Computed values

| Crystal | Symmetry | Case | Theory | Result |
|---|---|---|---|---|
| ZrHf3C4 | Pmmm | - | AM05 | density of states within about 0.2 eV of the Fermi energy 0.142 states/eV per atom |
| Ru₅Ni intermetallic | P6̄m2 | at 10 GPa | WC | density of states within about 0.2 eV of the Fermi energy 0.930 states/eV per atom |
| KNa2SbSeS3 | Cm | - | GW (G₀W₀@r²SCAN) | calculated E_g (direct) 3.871 eV |
| Sr2CuO3 | Immm | - | PBEsol+DMFT | maximum dynamically screened moment of a d shell in the paramagnetic state 0.139 μB; largest instantaneous d-shell magnetic moment 0.760 μB; m*/m_band 1.612 |